First-principles data

DD-RSH-CAM with spin-orbit coupling predicts that K2MgSbI (space group #129) has a calculated DD-RSH-CAM minimum direct gap minus fundamental gap of 0.00 eV.
DD-RSH-CAM with spin-orbit coupling predicts that the lithium zirconium nitride Li2ZrN2 (space group #164) has a calculated DD-RSH-CAM minimum direct gap minus fundamental gap of 0.77 eV.
DD-RSH-CAM with spin-orbit coupling predicts that BiTeF (space group #186) has a calculated DD-RSH-CAM minimum direct gap minus fundamental gap of 0.28 eV.
DD-RSH-CAM with spin-orbit coupling gives Hg4OF2 (space group I-42d) a calculated DD-RSH-CAM minimum direct gap minus fundamental gap of 0.24 eV.